Calculated properties

| crystal | space group | case | theory | Ge Bader charge (mean of 2 atoms, 4.4 Å from defect centre) [e] |
|---|---|---|---|---|
| diamond-cubic Ge | Fd-3m | vacancy of Ge next to interstitial H, at the measured lattice, charge -3 | r2SCAN | -0.04 |